{"formula": "bare (0001) face of ruthenium", "case": "reaction RuCp2 → C10H9Ru* + H* (by C-H scission; RuCp2 = bis(cyclopentadienyl)ruthenium) at a full inhibitor layer of trimethoxy(propyl)silane (bound by Si(nPr)(OMe)3 → SiC6H15O3* + ½ H2; 1.9 per nm²), 1.57 nm² periodic slab, gas held at 10 Pa", "xc": "transition-state theory on rev-vdW-DF2//r2SCAN+rVV10", "remark": "not checked against measurements; the inhibitors move aside, over an unknown barrier; with estimated vibrations", "Arrhenius parameter Ea for the rate constant from the adsorbed state at 250 °C [eV]": 0.97, "log10 of the rate constant from the adsorbed state in s⁻¹ at 250 °C": 2.7, "decadic logarithm of the reverse reaction rate constant, k in s⁻¹, at 250 °C": 7.3, "log10 of the probability of reaction per gas-surface collision at 250 °C": -8.7}
{"formula": "a-Al2O3 surface covered with fluorine at 7.2 atoms/nm²", "case": "reaction Ru(tmm)(CO)3 → Ru(tmm)(CO)2* + CO (Ru(tmm)(CO)3 = tricarbonyl(trimethylenemethane)ruthenium), 1.11 nm² periodic slab, gas held at 10 Pa", "xc": "transition-state theory on HSE06-D3(BJ)//r2SCAN+rVV10", "remark": "r2SCAN+rVV10 missed its lab check on sticking probabilities; one patch of a glass that a learned potential made; the slab has a lower form", "Arrhenius parameter Ea for the rate constant from the adsorbed state at 250 °C [eV]": 1.72, "log10 of the rate constant from the adsorbed state in s⁻¹ at 250 °C": -3.5, "decadic logarithm of the reverse reaction rate constant, k in s⁻¹, at 250 °C": 10.1, "log10 of the probability of reaction per gas-surface collision at 250 °C": -11.6}
{"formula": "a-Ta2O5 slab with 4.7 surface OH per nm²", "case": "reaction O-[C3H9Si]* + HfCl4 → O-HfCl3* + [C3H9Si]Cl at a full inhibitor layer of (dimethylamino)trimethylsilane (bound by SiMe3(NMe2) + H* → SiC3H9* + C2H7N; 3.9 per nm²), 1.27 nm² periodic slab, gas held at 10 Pa", "xc": "transition-state theory on HSE06-D3(BJ)//r2SCAN+rVV10", "remark": "not checked against measurements; a higher saddle may lie on the way; one patch of a glass that a learned potential made; the slab has a lower form; with estimated vibrations", "Arrhenius parameter Ea for the rate constant from the adsorbed state at 250 °C [eV]": 2.42, "log10 of the rate constant from the adsorbed state in s⁻¹ at 250 °C": -11.2, "decadic logarithm of the reverse reaction rate constant, k in s⁻¹, at 250 °C": -0.2, "log10 of the probability of reaction per gas-surface collision at 250 °C": -23.2}
{"formula": "bare W(110)", "case": "reaction AlMe2(OiPr) → AlMe(OiPr)* + Me* (AlMe2(OiPr) = isopropoxodimethylaluminium) at a full inhibitor layer of acetic acid (bound by AcOH → C2H3O2* + ½ H2; 7.4 per nm²), less one molecule per cell,, 1.48 nm² cell, gas at 10 Pa", "xc": "transition-state theory on optB88-vdW//r2SCAN+rVV10", "remark": "not checked against measurements; from a constrained structure, not a true saddle; the inhibitors move aside, over an unknown barrier; with estimated vibrations", "Arrhenius parameter Ea for the rate constant from the adsorbed state at 250 °C [eV]": 1.87, "log10 of the rate constant from the adsorbed state in s⁻¹ at 250 °C": -7.3, "decadic logarithm of the reverse reaction rate constant, k in s⁻¹, at 250 °C": -6.4, "log10 of the probability of reaction per gas-surface collision at 250 °C": -20.5}
{"formula": "bare (110) face of molybdenum", "case": "reaction Et2S → C4H9S* + H* (by C-H scission; Et2S = diethyl sulfide), 1.12 nm² periodic slab, gas held at 10 Pa", "xc": "transition-state theory on optB88-vdW//r2SCAN+rVV10", "remark": "r2SCAN+rVV10 missed its lab check on sticking probabilities", "Arrhenius parameter Ea for the rate constant from the adsorbed state at 250 °C [eV]": 0.56, "log10 of the rate constant from the adsorbed state in s⁻¹ at 250 °C": 7.5, "decadic logarithm of the reverse reaction rate constant, k in s⁻¹, at 250 °C": 3.6, "log10 of the probability of reaction per gas-surface collision at 250 °C": 0.0}
{"formula": "a-SiO2 slab with 4.1 surface OH per nm²", "case": "reaction O-H* + MoO2Cl2 → O-MoO2Cl* + HCl at a full inhibitor layer of ethanol (bound by EtOH + OH* → C2H5O* + H2O; 3.4 per nm²), less one molecule per cell,, 1.45 nm² periodic slab, gas held at 10 Pa", "xc": "transition-state theory on rev-vdW-DF2//r2SCAN+rVV10", "remark": "not checked against measurements; one patch of a glass that a learned potential made; the slab has a lower form; with estimated vibrations", "Arrhenius parameter Ea for the rate constant from the adsorbed state at 400 °C [eV]": 0.68, "log10 of the rate constant from the adsorbed state in s⁻¹ at 400 °C": 8.2, "decadic logarithm of the reverse reaction rate constant, k in s⁻¹, at 400 °C": 9.0, "kB T² d ln k_des/dT for the gaseous product at 400 °C [eV]": 0.37, "log10 of the desorption rate constant of the gaseous product in s⁻¹ at 400 °C": 12.4, "log10 of the probability of reaction per gas-surface collision at 400 °C": -5.2}
{"formula": "Si(110), with one H on each top Si atom", "case": "reaction aniline → NHPh* + H* (by N-H scission, opening one of the surface's Si-Si bonds), 1.25 nm² cell, gas at 10 Pa", "xc": "transition-state theory on optB88-vdW//r2SCAN+rVV10", "remark": "r2SCAN+rVV10 missed its lab check on sticking probabilities", "Arrhenius parameter Ea for the rate constant from the adsorbed state at 250 °C [eV]": 1.43, "log10 of the rate constant from the adsorbed state in s⁻¹ at 250 °C": -2.3, "decadic logarithm of the reverse reaction rate constant, k in s⁻¹, at 250 °C": 1.0, "log10 of the forward rate per site in s⁻¹ at 250 °C, ignoring the reverse reaction": -9.6}
{"formula": "amorphous Si3N4 film surface with NH2 and NH site densities of 4.3 and 4.3 nm⁻², respectively", "case": "reaction N-H* + MoO2Cl2 → N-MoO2Cl* + HCl at a full inhibitor layer of butanoic acid (bound by nPrCOOH + NH2* → C4H7O2* + NH3; 4.3 per nm²), less one molecule per cell,, 1.16 nm² periodic slab, gas held at 10 Pa", "xc": "transition-state theory on r2SCAN+rVV10", "remark": "not checked against measurements; its edge-sharing tetrahedra may be unusually reactive; one patch of a glass that a learned potential made; the slab has a lower form; with estimated vibrations", "Arrhenius parameter Ea for the rate constant from the adsorbed state at 400 °C [eV]": 1.40, "log10 of the attempt frequency for reaction from the adsorbed state in s⁻¹ at 400 °C": 13.2, "log10 of the rate constant from the adsorbed state in s⁻¹ at 400 °C": 2.7, "decadic logarithm of the reverse reaction rate constant, k in s⁻¹, at 400 °C": 10.8, "log10 of the probability of reaction per gas-surface collision at 400 °C": -8.6}